Calculated properties

| crystal | symmetry | case | theory | remark | magnetization M [μ_B/atom] |
|---|---|---|---|---|---|
| MgNbCo2 | Fm-3m | - | MS1 | - | 0.28 |
| indium nickel fluoride (InNiF<sub>6</sub>) | R-3 | spins alternating (10-10) planes | HSE06 | - | 0.00 |
| Co6BGa2 | P-62m | spins ferromagnetic | PBEsol | - | 0.69 |
| HfVCoSi2 | I-4m2 | - | LDA | - | 0.00 |
| mu-Nb<sub>6</sub>Co<sub>7</sub> | - | - | vdW-DF2 | - | 0.08 |
| Co-Pd compound Co<sub>5</sub>Pd<sub>3</sub> | R3m | at 5 GPa | PBEsol | - | 1.21 |
| Co5Ni | Cmmm | +0.8% uniaxial strain along [100] | r2SCAN | - | 1.67 |
| Cr<sub>2</sub>S<sub>2</sub>ClI | Pmm2 | - | TM | - | 1.00 |
| Dy-Hg-Pb compound DyHgPb | F-43m | - | MS-B86bl | - | 1.50 |
| YMn2Co2 | No. 139 | +1% biaxial strain in the (110) plane | PBEsol | doubtful | 0.00 |
| hafnium tantalum titanium oxide (HfTaTi<sub>2</sub>O<sub>8</sub>) | C2/m | on the lattice of HfTaNb2O8 | r2SCAN | - | 0.08 |
| Eu-Pt-Al compound EuPtAl<sub>2</sub> | Cmcm | - | r2SCAN | - | 1.78 |